## B4 ZnO, defect pair of a sulfur-on-oxygen substitution and a missing zinc atom, charge -1, spin 1/2, about Cs symmetry, nucleus: Zn with 3 O at 1.95 to 1.96 Å and 1 S at 2.30 Å, 2.3 Å from the atom with the most spin, mean of 2 alike
HSE results
remark: this charge is never the stable one; the isotropic part lacks core polarization
⁶⁷Zn isotropic hyperfine interaction A_iso: -7.44 MHz
⁶⁷Zn anisotropic hyperfine constant b (A∥ = a + 2b): 2.23 MHz